{"compound": "MoN", "space_group": "P63/mmc", "system": "Nb substituting for Mo (site 1 of 2), under -0.8% of biaxial strain in the (0001) plane, 1 in 16", "method": "r²SCAN", "density of states N(E) averaged over approximately EF ± 0.4 eV [states/eV per atom]": 0.348}
{"compound": "NbRh", "space_group": "P4/mmm", "system": "Mo substituting for Nb, 1 in 16", "method": "GGA-PBEsol", "density of states N(E) averaged over approximately EF ± 0.4 eV [states/eV per atom]": 0.816}
{"compound": "ordered Sn1.5Ge0.5C", "space_group": "P6_3mc", "system": "Ga substituting for Sn (next to 4 C), with 5.56% gallium", "method": "GGA-PBEsol", "density of states N(E) averaged over approximately EF ± 0.4 eV [states/eV per atom]": 0.210}
{"compound": "ordered LiFeP0.5As0.5", "space_group": "P4mm", "system": "Se substituting for P, 1 out of 4", "method": "GGA-PBE", "density of states N(E) averaged over approximately EF ± 0.4 eV [states/eV per atom]": 0.538, "total magnetic moment per cell [μ_B]": 0.017, "largest on-site spin moment [μ_B]": 0.003, "spin polarization near the Fermi level [%]": -2.83}
{"compound": "Li7Sn2", "space_group": "Cmmm", "system": "neutral Li on the Sn site (next to 13 Li and 1 Sn), cell size N_atoms = 36", "method": "LAK", "density of states N(E) averaged over approximately EF ± 0.4 eV [states/eV per atom]": 0.199}
{"compound": "1T-TaSe2", "space_group": "P-3m1", "method": "r²SCAN", "density of states N(E) averaged over approximately EF ± 0.4 eV [states/eV per atom]": 0.447}
{"compound": "SnSTe", "space_group": "P3m1", "system": "As substituting for S (site 1 of 2), 1 in 8", "method": "PBE+D3(BJ)", "density of states N(E) averaged over approximately EF ± 0.4 eV [states/eV per atom]": 0.403}
{"compound": "TiTa3Mo4", "space_group": "Cmm2", "system": "Hf substituting for Mo (site 4 of 4), with 12.5% hafnium", "method": "WC", "density of states N(E) averaged over approximately EF ± 0.4 eV [states/eV per atom]": 0.945}
{"compound": "TiCu6Ga", "space_group": "P4/mmm", "system": "Hg substituting for Ga, 1 out of 4", "method": "rev-vdW-DF2", "density of states N(E) averaged over approximately EF ± 0.4 eV [states/eV per atom]": 0.638}
{"compound": "Pd4AuAgSn4", "space_group": "Pm", "system": "Sb substituting for Sn (site 3 of 4), with 12.5% antimony", "method": "r²SCAN", "density of states N(E) averaged over approximately EF ± 0.4 eV [states/eV per atom]": 0.302}
{"compound": "211 MAX phase Nb2AlC", "method": "rev-vdW-DF2", "density of states N(E) averaged over approximately EF ± 0.4 eV [states/eV per atom]": 0.366}
{"compound": "AgAl", "space_group": "Pmmn", "system": "neutral H interstitial defect, 32-atom supercell at -1.2% (010) epitaxial strain", "method": "GGA-PBE", "density of states N(E) averaged over approximately EF ± 0.4 eV [states/eV per atom]": 0.272}